Calculated properties

oxygen interstitial near the heterointerface of an amorphous ZrO<sub>2</sub> film on amorphous Al<sub>2</sub>O<sub>3</sub>, 2.6 Å from interface 2 in a-Al<sub>2</sub>O<sub>3</sub>, coordinated by 2 Al and 1 O in the +2 charge state and by 3 Al in the -2 charge state by TASK (remark: one site in one model; the same calculation in HSE06 missed its lab check) -> effective correlation energy U (charge +1) -0.61 eV
corundum (Al<sub>2</sub>O<sub>3</sub>), Ca-on-Al substitution, charge +2, spin 3/2, about C3 symmetry, nucleus: Al with 6 O at 1.80 to 2.04 Å, 2.0 Å from the atom with the most spin, mean of 3 alike by PBEsol on HSE06 geometries (remark: the ground state is unsure; the isotropic part lacks core polarization) -> isotropic ²⁷Al hyperfine coupling a -4.37 MHz, axial ²⁷Al hyperfine coupling b (A∥ = a + 2b) -0.22 MHz
glassy phosphosilicate network of composition Si<sub>32</sub>P<sub>4</sub>O<sub>74</sub> with 0.125 P atoms per Si, reaction P-O + CH3OH → P-OCH3 + H-O of one molecule with one P-O bond, at the TS of one bond taken as typical, 1.56 Å long, attacked P 4-fold coordinated by O, leaving O attached to 1 P and 1 Si at 144° from the bond by r2SCAN+rVV10 (remark: the glass is a bond-switching model; the highest of 2 saddles; the H passes by way of another atom; a higher saddle may lie on the way) -> Bader charge of the attacked P 3.74 e, Bader charge of the leaving O -1.59 e, Bader charge of the molecule's O -1.27 e, Bader charge of the transferred H 0.65 e
an adatom of Si on free-standing monolayer InSe by r2SCAN+rVV10 (remark: the same atoms are lower as another defect; not checked against measurements) -> formation energy when neutral (from diamond-structure Si) 3.36 eV
CuCp(P(CH<sub>3</sub>)<sub>3</sub>)/HCOOH thermal ALD of Cu on Cu(111), doses: 10 Pa for 2 s then 100 Pa for 10 s, with 5 s purges by a mean-field microkinetic model on r2SCAN+rVV10//rev-vdW-DF2 (worse than guessing on published processes) (remark: this model missed its lab check; the precursor already loosens a ligand as it lands; the model has no sink for the precursor's carbon, so any that stays limits growth) -> lowest temperature of the ALD window (scanned from 50 to 400 °C) 50 °C
NiSi (space group Pnma, No. 62), single additional Ir atom, on a Ni site, having kicked out the Ni atom by r²SCAN -> Bader charge of Ir -2.06 e, magnetic moment of Ir 0 μB, relaxation volume 19.3 Å³, shortest Ir-Si distance 2.33 Å, shortest Ir-Ni distance 2.64 Å
N-adsorbed Rh(100) (θ = 13.9 N/nm², initially adsorbate-free surface), 1.15 nm² supercell by r2SCAN+rVV10 (remark: a rebuilt layer, which a real surface needn't reach; its electronic state is in doubt; r2SCAN+rVV10's magnetism here may be an artefact) -> mean Bader charge (added N bonded to 5 Rh, with at least one of those over 0.6 Å above it) -0.91 e, mean N-Rh bond length (added N bonded to 5 Rh, with at least one of those over 0.6 Å above it) 1.997 Å
wurtzite GaN (space group P63mc), Fe on Ga's site next to interstitial N, net spin 3 μB at charge +1 and 4 μB at charge 0, in a metastable form at charge +1 by HISS (remark: may be a broken-symmetry spin state; such values missed their lab check) -> vertical emission energy if radiative (electron capture at charge +1) 1.48 eV, vertical photoionization energy (electron release from charge 0) 2.83 eV, vertical emission energy if radiative (hole capture at charge 0) 1.23 eV, vertical photoionization energy (hole release from charge +1) 2.58 eV